DFT results

Ca2FeNbO6 (P21/c) (at 300 K) was studied in r²SCAN+U, where its lattice component of thermal conductivity (κ_l) equals 5.1 W/m·K, its κ_L (isotopically pure) equals 5.1 W/m·K, its phonon thermal conductivity for a grain size of 100 nm equals 3.9 W/m·K, its lattice thermal diffusivity α_L equals 1.8 mm²/s, its ρc_v equals 2.80 MJ/(m³ K) and its heat-capacity-weighted relative anharmonic linewidth (% of phonon frequency) equals 2.5.
rhombohedral Rb2Cd(CO3)2 (R-3m) was studied in r²SCAN, where its √⟨u²⟩ per Cartesian component for Rb at 0 K equals 0.050 Å, its √⟨u²⟩ per Cartesian component for Cd at 0 K equals 0.041 Å, its √⟨u²⟩ per Cartesian component for C at 0 K equals 0.055 Å and its √⟨u²⟩ per Cartesian component for O at 0 K equals 0.069 Å.
tetragonal PbZrO4 (I4_1/a) was studied in HSE06, where its ε_inf equals 5.46, its refractive index n equals 2.34, its double refraction equals 0.189, its sub-bandgap reflectance equals 0.160 and its clamped-ion polarisability equals 10.4 Å³ per formula unit.
cubic CuCr4GeS8 (F-43m) (at 600 K) was studied in r²SCAN (remark: metallic, and in good metals electrons carry most of the heat; the lattice part leaves out scattering by electrons, so may be too high), where its lattice component of thermal conductivity (κ_l) equals 3.8 W/m·K, its κ_L (isotopically pure) equals 3.8 W/m·K, its phonon thermal conductivity for a grain size of 100 nm equals 2.8 W/m·K, its lattice thermal diffusivity α_L equals 1.7 mm²/s, its ρc_v equals 2.25 MJ/(m³ K) and its heat-capacity-weighted relative anharmonic linewidth (% of phonon frequency) equals 2.1.
Within r²SCAN+rVV10, monoclinic BaCaSiS4 (P2_1/m) (remark: has imaginary modes; without LO-TO splitting) is found to have a maximum zone-center phonon frequency (no LO-TO splitting) of 564 1/cm.
orthorhombic BaGa4O7 (Pmn2_1) (at 600 K) was studied in r²SCAN, where its κ_L along a in a single 100 nm grain equals 0.93 W/m·K, its lattice thermal conductivity along the b axis within a single 100 nm grain equals 0.90 W/m·K and its κ_L ∥ c (within one 100 nm grain) equals 1.0 W/m·K.
Within r²SCAN, BaSm2PdO5 (P4/mbm) is found to have an upper limit of the phonon spectrum of 700 1/cm, a first moment of the normalized phonon density of states of 274 1/cm, a first-moment Debye temperature of 526 K, a maximum phonon gap of 124 1/cm, a zero-point energy of 51.0 meV per atom and a specific heat c_v at 298 K of 0.302 J g⁻¹ K⁻¹.
Hole carriers in monoclinic Sr3Zn2P4 (C2/m) was studied in HSE06 + SOC, where its maximum power factor per unit relaxation time (PF/τ) at 300 K equals 5.3 ×10¹⁰ W/(m K² s), its maximum power factor per unit relaxation time (PF/τ) at 600 K equals 12 ×10¹⁰ W/(m K² s) and its maximum power factor per unit relaxation time (PF/τ) at 900 K equals 18 ×10¹⁰ W/(m K² s).